Simulation summary

Within r2SCAN ΔSCF on HSE06 geometries, a Si atom (bonded to 3 O at 1.61 to 1.65 Å and 1 C at 1.82 Å; 1.3 Å from the defect's centre; 0.4 Å into the amorphous SiO2 from the interface) at a Si vacancy (charge -2; 0.7 Å into the 4H-SiC from the interface) in a stack of 4H-SiC(11-20)/SiO2 interface structure (remark: atoms' shifts narrowly missed their lab check; one small model of the interface; atoms move off their sites; not converged with the cell's size; the frozen core made Si's shifts 12% too large in test molecules; includes this model's interface dipole) is found to have a Si 2p core-level shift relative to the mean binding energy inside defect-free 4H-SiC of 0.48 eV.

Within r2SCAN ΔSCF on HSE06 geometries, a Si atom (bonded to 3 Si at 2.35 to 2.42 Å; 3.5 Å from the defect's centre; 6.8 Å into the Si from the other interface) at a Si vacancy (charge -2; 8.6 Å into the Si from the interface) in a stack of SiO2 on Si(110) (remark: atoms' shifts narrowly missed their lab check; one small model of the interface; the frozen core made Si's shifts 12% too large in test molecules) is found to have a defect-induced shift in the Si 2p binding energy of the same atom of -1.07 eV.

Within HSE06 ΔSCF, a Si atom (bonded to 3 O at 1.58 to 1.79 Å and 1 N at 1.74 Å; 1.9 Å from the defect's centre; 1.0 Å into the amorphous SiO2 from the interface at the N face (000-1) of GaN) at an O vacancy (charge +2; 2.7 Å into the amorphous SiO2 from the interface at the N face (000-1) of GaN) in a stack of SiO2 on the polar faces of GaN (remark: atoms' shifts narrowly missed their lab check; one small model of the interface; the frozen core made Si's shifts 12% too large in test molecules) is found to have a defect-induced shift in the Si 2p binding energy of the same atom of 1.73 eV.